At the r2SCAN+rVV10 level, V_O near the interface of amorphous HfO2 deposited on monolayer WSe2 (2.5 Å into the amorphous HfO2 from interface 1, at a site bonded to 3 Hf) (remark: one site in one model; shallow levels aren't counted; the defect moves or rebonds away from this site; a lower structure may be missing) shows a stable charge across the gap of monolayer WSe2 of 2 e.